Simulation summary

YGeSbTe4 (Pnma) by r²SCAN → magnetization M 0.00 μ_B/atom
TaLu2CsO6 (C2/m) by r2SCANh → calculated min. direct gap 5.57 eV, mass density 6.32 g/cm^3, energy relative to competing phases 98 meV/atom
W5Nb3Ti2Si8N22 (P-6m2) by r²SCAN → chroma in the L*a*b* color space 2, a* (+ red, − green) 2, b* color value (+ yellow, − blue) -1, fraction of incident solar radiation absorbed by a flat surface 69 %, reflectance at 555 nm 26 %, polarised reflectance contrast ΔR at 555 nm 9 points
NdTlSe2 (0001) (R-3m), another termination by r2SCAN+rVV10 (remark: may be polar) → surface energy γ 0.82 J/m2